Simulation summary

* NH2/NH-terminated β-Si3N4(0001) (6.0 NH2 nm⁻², 6.0 NH nm⁻²), band of the scissor of NH2 bonded to Si (3 modes per cell) at the reacting site before the step N-H* + HfCp(NMe2)3 → N-Hf(C5H5)(NMe2)2* + HNMe2, 1.5 nm² cell: PBEsol (remark: such values missed their lab check in r2SCAN+rVV10) harmonic vibrational frequency (intensity-weighted average) 1442 1/cm